Calculated properties

At the r2SCAN meta-GGA level, AlN [P63mc] (wurtzite structure, under a constant hydrostatic pressure of 4 GPa, in tension along [0001], other stresses relaxed, stress and strain counted from the hydrostatic state) shows a strain enthalpy at 1% tensile strain of 1.1 meV/atom, a strain enthalpy at 2.5% tensile strain of 7.2 meV/atom, a strain enthalpy at 5% tensile strain of 29.0 meV/atom, a strain enthalpy at 7.5% tensile strain of 65.4 meV/atom, a strain enthalpy at 10% tensile strain of 115.1 meV/atom and a strain enthalpy at 12.5% tensile strain of 176.1 meV/atom.

According to r2SCAN meta-GGA, Ta [Im-3m] (under a constant hydrostatic pressure of 8 GPa, in shear on (112) along [-1-11], other stresses relaxed, stress and strain counted from the hydrostatic state) (remark: past the first instability in r2SCAN) has an enthalpy per atom relative to the unsheared state at a shear strain of 17.5% of 86.7 meV/atom, an enthalpy per atom relative to the unsheared state at a shear strain of 19.5% of 102.2 meV/atom, an enthalpy per atom relative to the unsheared state at a shear strain of 21% of 114.0 meV/atom, an enthalpy per atom relative to the unsheared state at a shear strain of 22.8% of 127.6 meV/atom and an enthalpy per atom relative to the unsheared state at a shear strain of 24.5% of 140.5 meV/atom.